GGA-PBEsol gives orthorhombic FeCoPtNi (space group Pmmm) a DOS within ~0.2 eV of EF of 0.715 states/eV per atom, a spin polarization P close to the Fermi level of -41.38 % and a largest on-site spin moment of 2.844 Bohr magnetons.